DFT results

At the RPBE level, MoRh (Cmmm) (on the lattice of MoAg) shows a density of states within about 0.2 eV of the Fermi energy of 1.716 states/eV per atom and a mean magnitude of the group velocity on the Fermi surface of 3.322 10⁵ m/s.
At the PBE level, tetragonal MgPb4SSe4 (I4mm, no. 107) shows a V/N of 28.1 Å3/atom.
At the SevenNet-l3i5 (machine-learned potential) level, HfGe2SiO8 (P2) shows a V/N of 9.7 Å3/atom.
According to MACE-MPA-0+D3(BJ) (machine-learned potential), rhombohedral InSbSe3 (R3m, no. 160) ((0001) in-plane biaxial strain of +1.5%) has a V/N of 25.9 Å3/atom.
At the PBEsol level, rutile-type SiO2 (remark: doubtful) shows an energy per atom referenced to the P1 structure of 24.96 meV/atom.
According to LDA (VWN), Janus SnSSe has a conduction-band effective mass of 0.30 mₑ.
According to GFN1-xTB (tight binding), trigonal Si2CGe (P3m1, no. 156) (under +4.5% shear between [11-20] and [1-100]) has a density of states within about 0.4 eV of the Fermi energy of 0.117 states/eV per atom, an elastic strain energy of 6.174 meV/atom and a stress in shear of 2.683 GPa.
At the LDA level, rhombohedral YAlO3 (R-3c, no. 167) shows a calculated bandgap energy of 5.10 eV.